Simulation summary

With PBEsol, we obtain for the (010) monoclinic CdZn3S3Te surface [No. 8] (film 4.0 angstroms in thickness) a surface energy σ of 0.22 J m-2. With HSE06, we obtain for a (110) film of Sr4Mg3 (about 9 Å thick, with Ca for the outermost Mg) a computed band gap of 0.00 eV. With HSE12s, we obtain for the (100) tetragonal MgAg2GeO4 surface [No. 82] (film 12.5 angstroms in thickness) a computed minimum vertical band gap of 1.998 eV. Calculations on cubic CaCuBi [No. 216] with PET-MAD-S 1.6 (machine-learned potential) yield a polycrystalline longitudinal sound velocity of 3.546 km s⁻¹, a S-wave velocity of the polycrystalline material of 2.052 km s⁻¹ and an elastic-constant Debye temperature TD of 233.3 K. With SevenNet-l3i5 (machine-learned potential), we obtain for a neutral Sn-on-Ge antisite (site 7 of 9) in Sn5Ge9Si2 [Cm] (48-atom cell, from the pure elements) an energy of formation of 0.04 eV. With BEEF-vdW, we obtain for the (100) surface of LaPtGa2Al [Imm2] (4.3 Å film) a mean density of states in a window of roughly ±0.2 eV centred on EF of 0.928 states/eV per atom. Calculations on a neutral Se-on-Zr antisite in Zr3TiIn3Se8 [R-3m] (30-atom cell) with PBEsol yield a mean density of states in a window of roughly ±0.4 eV centred on EF of 0.377 states/eV per atom. With HSE06+D3(BJ), we obtain for a freestanding sheet of rhombohedral CrI3 (2 monolayers) a net magnetization of 0.75 μB per atom.